First-principles data

1. ordered Ga₀.₆Al₀.₄P [C2], (100) surface plane, 4.3 Å film: HISS (remark: doubtful: it includes the strain energy of another functional's geometry) specific surface energy 1.64 J m⁻²